First-principles data

Br6PbSbTl (No. 163) by r2SCAN+rVV10 -> hole effective mass in the ab plane 0.62 m_e, m_h* along c 0.57 m_e